First-principles data

CuBS2 (space group I-42d, #122), temperature: 300, mass of: Cu, mass: 107.9 / Boltzmann equation in PET-MAD, on a structure that the potential relaxed and DFT didn't, with Cu's mass set to 107.9 / mean phonon thermal conductivity at room temperature from ML-potential Boltzmann transport with mass substitution on one element: 10.30 W/mK / κL along the highest-κL direction with one element's mass modified (BTE, MLIP, 300 K): 11.50 W/mK / lattice thermal conductivity along the least conductive direction at room temperature (BTE, machine-learned potential, atomic mass of one element changed): 9.70 W/mK / lattice thermal conductivity anisotropy ratio κ_max/κ_min at room temperature (BTE, machine-learned potential, one element's mass changed): 1.19 / average κL at room temperature without isotope scattering (MLIP, BTE, one element's mass altered): 10.49 W/mK / average fractional linewidth Γ/ω at room temperature from the ML-potential phonon BTE with a fictitious mass for one atomic species: 1.87 %